PET-MAD-S 1.6 (machine-learned potential) predicts that LaIrSb2 (P4/nmm) has a min. optical phonon freq. at Γ (imag. as negative) of 56.52 cm-1.
MN12-SX predicts that KLiBe2As2 (P-3m1, No. 164) has a calculated band gap Eg of 2.00 eV.
PET-OMAD-S (machine-learned potential) predicts that Cd6ZnS2Se5 (R3m, No. 160) has a C44 of 13.85 GPa, a Poisson's ratio (Hill) of 0.365, a longitudinal sound speed in the polycrystalline material of 3.749 km s⁻¹, a polycrystalline transverse sound velocity of 1.729 km s⁻¹ and a Debye temperature ΘD from the average sound velocity of 195.0 K.
r²SCAN gives InGa3P2Bi2 (P-4m2, No. 115) an electronic density of states near the Fermi level (within about 0.2 eV) of 0.094 states/eV per atom.
r²SCAN predicts that Mo3Rh (Fm-3m, No. 225) has a ρ of 10.62 g/cm3, a mean nearest-neighbour distance of 2.707 Å, an a of 6.251 Å and an average nearest-neighbor distance at the 8-coordinate Mo site of 2.707 Å.
HSE predicts that Sc2AlN3 (C2/m, No. 12) has a shortest Al–X distance (X in the first shell) of 2.062 Å and a longest Al bond length in the first coordination shell of 2.200 Å.
HSE gives CuAlSe2 (P4_2/m, No. 84) (biaxial ε∥ = +2.25%, (001) plane) a calculated band gap Eg of 3.82 eV. Experimentally, unstrained CuAlSe2 (chalcopyrite, I-42d) has a band gap of 2.67 eV.
HSE predicts that Ti3Sn (Cmcm, No. 63) has an average volume per atom of 17.6 Å3/atom.
r²SCAN predicts that HfAgGa (Amm2, No. 38) has an average volume per atom of 17.8 Å3/atom.
HSE predicts that Mg6Al2N (Fm-3m) has an average volume per atom of 18.2 Å3/atom.
OFR2 gives YFeSi (P4/nmm, No. 129) an electronic density of states near the Fermi level (within about 0.2 eV) of 0.829 states/eV per atom.
HISS predicts that CaZnW2O8 (I-4) (remark: doubtful) has a harmonic mean of the directional hole effective masses of 1.782 m_e.